Simulation summary

When perovskite praseodymium cobaltite [Pnma] is calculated with r²SCAN, the heat of formation is -2.49 eV atom⁻¹.
When the (303̄2) face of trigonal indium tellurate (In₂TeO₆) [P321] is calculated with r2SCAN+rVV10, the ionisation energy is 6.67 eV.